Nb3S5 (P1)
functional: r2SCAN
heat of formation: -1.31 eV per atom

Sc6CrSb2 (P-62m)
functional: r2SCAN
shear elastic modulus: 47.1 GPa
modulus of elasticity in tension: 115 GPa
Poisson's ratio ν: 0.22
crystallographic density D_x: 4.54 g/cc
incompressibility K: 68.8 GPa
universal anisotropy index (5G_V/G_R + K_V/K_R − 6): 0.11